Simulation summary

At the r2SCAN+rVV10 level, the clean hexagonal La₂O₃(0001) surface after substitution of 0.8 O nm⁻² by 2 F each (surface unit cell of 1.20 nm²) (remark: from a provisional projection) shows a F-La ICOHP (avg.), added F attached to 3 La of -2.39 eV and an average covalent bond order ICOBI between F and La for newly added F bonded to 3 La of 0.28.